LAK on r²SCAN geometries gives a Zn atom (bonded to 4 O and 1 H; to 4 O without the defect; 2.12 Å from the defect) at interstitial H (charge -1; as H on metal; nearest metals In at 1.8 Å, Zn at 1.9 Å, Zn at 2.1 Å, Zn at 2.3 Å and In at 3.2 Å) in amorphous InGaZnO4 quenched at 3 K/ps (remark: such values missed their lab check; a learned potential made the glass; usually not the lowest form at this charge; includes a lasting rearrangement of the glass) a quadrupole coupling C_Q of ⁶⁷Zn of 21.4 MHz.